First-principles data

With MACE-MPA-0 (machine-learned potential), we obtain for triclinic BaAg2SnTe2SSe (P1) an elastic Debye temperature θD of 135.8 K.
With AM05, we obtain for a neutral In vacancy (site 2 of 2) in tetragonal Au15AgIn4 intermetallic (P4/mmm) (40-atom simulation cell) an average DOS within approximately ±0.4 eV of the Fermi level of 0.328 states/eV per atom.
Calculations on a (10-11)-oriented hexagonal zirconium titanium antimonide ZrTi6Sb6 surface (P6/mmm) (d_slab = 4.3 Å) with PET-MAD-S 1.6 (machine-learned potential) yield a surface energy of 1.05 J/m².
Calculations on a P-for-Ge substitution in orthorhombic PdGeS (Pca2_1) (1/8 substitution) with DFT-LDA (remark: doubtful: it includes the strain energy of another functional's geometry) yield a substitution energy of 0.20 eV.
Calculations on a neutral Mg interstitial in Sr2MgIr4Sb3 (P-4m2) (30-atom cell) with DFT (PBEsol) yield an average DOS within approximately ±0.4 eV of the Fermi level of 0.454 states/eV per atom.
With DFT-LDA, we obtain for the (101) surface of Zr2MoGe2 (P4/mbm) (9.9 Å film) an average DOS within approximately ±0.2 eV of the Fermi level of 0.659 states/eV per atom.
Calculations on the (110) surface of Sc5CoNi4 (P4/mmm) (6.6 Å film) with HSE06 hybrid DFT yield a net magnetization of 0.04 μB per atom.
With r2SCAN meta-GGA, we obtain for a neutral interstitial N atom in hexagonal lanthanum tin chloride La5Sn3Cl (P6_3/mcm) (36-atom simulation cell) a displacement d_max of the most displaced host atom of 0.253 angstrom.